DFT results

Q: What does RPBE//rev-vdW-DF2 give for the decomposition of *AlH(CH$_{3}$)$_{2}$ to *AlH(CH$_{3}$) and *CH$_{3}$ over Al-terminated θ-CuAl$_{2}$(001) already covered by 6.8 I adatoms per nm² (1.46 nm² surface supercell) (remark: the surface itself rearranges; it binds differently on the clean surface)?
A: The E$_{TS}$(covered) − E$_{TS}$(clean), both relative to the gas phase is 1.91 eV.